Calculated properties

Q: What does DFT-PBEsol give for perovskite SrTiO3 with 3 Nd for Sr and 3 Al for Ti in 8 formula units (one quasi-random cell, stress-free, space group P1, pseudocubic axes a ≤ b ≤ c) (remark: not checked against measurements; omits the quantum motion that keeps real SrTiO3 non-polar; includes local shifts around the defects)?
A: The mean polar displacement of Ti along a is 0.002 Å, the mean polar displacement of Ti along b is 0.006 Å and the mean polar displacement of Ti along c is 0.005 Å.